ZrWCoSi2 (I-4m2, No. 119), Mn_{W} defect, 1 in every 5 substituted by MACE-MPA-0 (machine-learned potential) → substitutional energy -1.60 eV